Computed values

[MS2] Nb2CSi [Pmmn], at 12 GPa: DOS near EF (about ±0.2 eV) = 0.500 states/eV per atom
[r²SCAN] body-centered cubic tantalum: DOS near EF (about ±0.2 eV) = 1.256 states/eV per atom, average electron speed at the Fermi level = 6.175 10⁵ m/s, direction-averaged Drude plasma frequency = 8.844 eV, product of resistivity and electron mean free path, averaged over directions = 4.335 10⁻¹⁶ Ω m² [observed: plasma energy 6.2 eV]
[DFT-LDA] InCuGaO4 [R3m], at 7.5 GPa: DOS near EF (about ±0.2 eV) = 0.227 states/eV per atom, spin polarization ratio near the Fermi energy = -96.06 %, largest on-site spin moment = 0.598 μB
[rev-vdW-DF2] ZrTe3 [P21/m]: DOS near EF (about ±0.2 eV) = 0.343 states/eV per atom
[r²SCAN] CoPt3Si4 [Pm]: DOS near EF (about ±0.2 eV) = 0.247 states/eV per atom
[GGA-PBEsol] TaTiSiGe [Pmm2], +1.6% biaxial strain in the (010) plane: DOS near EF (about ±0.2 eV) = 0.504 states/eV per atom, strain energy = 4.562 meV atom⁻¹, average in-plane stress (σxx + σyy)/2 (tensile > 0) = 2.914 GPa
[GGA-PBE] BaReO3 [P63mc], +2% biaxial strain in the (0001) plane, other dimensions held: DOS near EF (about ±0.2 eV) = 0.488 states/eV per atom
[DFT-LDA] VHf2S6 [C2/m], +3.6% biaxial strain in the (010) plane: DOS near EF (about ±0.2 eV) = 0.478 states/eV per atom, spin polarization ratio near the Fermi energy = 89.75 %, largest on-site spin moment = 0.950 μB
[r²SCAN] Ti3HfSi2Ge2 [Pm]: DOS near EF (about ±0.2 eV) = 0.281 states/eV per atom
[r²SCAN] fcc silver: DOS near EF (about ±0.2 eV) = 0.257 states/eV per atom, average electron speed at the Fermi level = 14.73 10⁵ m/s, Voigt–Reuss–Hill shear modulus = 29.58 GPa, E_Hill = 81.01 GPa, elastic stiffness c11 = 124.2 GPa, elastic stiffness c12 = 92.94 GPa [observed: shear modulus 30 GPa (bulk), Young's modulus 76 GPa (fcc), C11 123 GPa, C12 93 GPa (cubic, single crystal, 298 K, adiabatic)]
[PW91] NiCoSi4 [R-3m], +1.5% uniaxial strain along [0001]: DOS near EF (about ±0.2 eV) = 0.209 states/eV per atom, strain energy = 2.093 meV atom⁻¹, applied uniaxial stress (σ > 0 for tension) = 3.227 GPa
[GGA-PBEsol] Al2GaNi2 [P3m1], +3% shear strain between [11-20] and [0001]: DOS near EF (about ±0.2 eV) = 0.268 states/eV per atom, strain energy = 2.914 meV atom⁻¹, shear stress τ = 2.424 GPa
[GGA-PBE] NbRuN2 [P3m1], at 3 GPa: DOS near EF (about ±0.2 eV) = 0.392 states/eV per atom, average electron speed at the Fermi level = 5.308 10⁵ m/s
[GGA-PBE] ZnMnO2 [I4_1/amd]: DOS near EF (about ±0.2 eV) = 0.083 states/eV per atom, spin polarization ratio near the Fermi energy = 66.48 %, largest on-site spin moment = 4.342 μB
[r²SCAN] SnSeTe [P6_3mc], on the lattice of MoSeTe: DOS near EF (about ±0.2 eV) = 0.573 states/eV per atom
[r²SCAN] WHfSi4 [Amm2], on the lattice of TiWSi4: DOS near EF (about ±0.2 eV) = 0.392 states/eV per atom